Simulation summary

Q: What does ωB97M-V//ωB97X-D3(BJ) give for gaseous TiCpBr (name: bromo(cyclopentadienyl)titanium)?
A: The ground-state spin multiplicity (2S + 1) is 3.

Task: estimate the ωB97M-V//ωB97X-D3(BJ) result for gaseous ZrMe2⁺ (cation of: dimethylzirconium).
Answer: ground-state spin multiplicity (2S + 1) 2